{"compound": "pair of neutral H and Bi atoms in vacuum", "system": "pair potential normalized to the Coulomb repulsion of the bare nuclei, lowest electronic state obtained", "method": "scalar-relativistic r²SCAN", "remark": "not checked against measurements", "screening function (0.3 Å apart)": 0.143, "screening function (0.35 Å apart)": 0.116, "screening function (0.4 Å apart)": 0.0942, "screening function (0.45 Å apart)": 0.0771}
{"compound": "pair of neutral P and Cl atoms in vacuum", "system": "pair potential normalized to the Coulomb repulsion of the bare nuclei, lowest electronic state obtained", "method": "scalar-relativistic r²SCAN", "remark": "not checked against measurements", "screening function (1.6 Å apart)": -0.000107, "screening function (1.8 Å apart)": -0.00145}